GaIn$_{3}$S$_{3}$Se, ultrathin sheet / PET-OMat-S (machine-learned potential) / mixing energy relative to isostructural In$_{3}$GaSe$_{4}$ and In$_{3}$GaS$_{4}$ sheets: 0.434 meV per atom
GaIn$_{3}$SSe$_{3}$, ultrathin sheet / DFT-HSE06 (remark: doubtful: it includes the strain energy of another functional's geometry) / mixing energy relative to isostructural In$_{3}$GaSe$_{4}$ and In$_{3}$GaS$_{4}$ sheets: 0.168 meV per atom